monoclinic SnPb₃SSe₃ (#8) | vdW-DF3-opt1 | calculated bandgap 0.38 eV
monoclinic Sn₂CdHgSe₄ (#12) | DFT (LDA) | calculated bandgap 0.00 eV
rhombohedral SnPbTe₂ (#160), +2.4% uniaxial strain along [1-100] | DFT-HSE06 | calculated bandgap 0.72 eV
orthorhombic Al₂Ga₃InN₆ (#25) | DFT-HSE06 | calculated bandgap 2.68 eV
NiGe2 (Fm-3m) | DFT-r2SCAN | calculated bandgap 0.00 eV
tetragonal GaZn₃Ba (#107) | r2SCAN+SOC | calculated bandgap 0.00 eV
orthorhombic Co₅AlTa₂ (#21) | OFR2 | calculated bandgap 0.00 eV
monoclinic Al₂AgCuMg₂ (#12) | DFT-HSE06 | calculated bandgap 0.00 eV